Computed values

With HSE06, we obtain for Cu2 Ge1 S2 Te1 (space group #9) a computed minimum vertical gap between the valence and conduction bands of 0.63 eV, a computed electronic band gap E_g with SOC included of 0.61 eV, a crystallographic density D_x of 5.12 g/cc and a decomposition energy ΔE_d (compound minus competing phases) of 53 meV atom⁻¹.
With HSE06, we obtain for K2 S5 (space group #19) a computed minimum vertical gap between the valence and conduction bands of 2.75 eV.
Calculations on LiAgO (space group I4/mmm) with HSE06 yield a computed minimum vertical gap between the valence and conduction bands of 3.03 eV and a computed electronic band gap E_g with SOC included of 2.39 eV.
Calculations on Hg1 Se4 Si1 Tl2 (space group #121) with HSE06 yield a computed minimum vertical gap between the valence and conduction bands of 1.33 eV.
Calculations on Ca2ZrSi4O12 (space group P21/m) with HSE06 yield a computed minimum vertical gap between the valence and conduction bands of 6.95 eV.
With HSE06, we obtain for Ge1 O4 Th1 (space group #141) a computed minimum vertical gap between the valence and conduction bands of 5.94 eV.
Calculations on Er2 Mg1 Te4 (space group #227) with HSE06 (remark: 4f levels left out) yield a computed minimum vertical gap between the valence and conduction bands of 1.29 eV.
Calculations on Ga1 S3 Y1 (space group #40) with HSE06 yield a computed minimum vertical gap between the valence and conduction bands of 2.84 eV and a computed electronic band gap E_g with SOC included of 2.83 eV.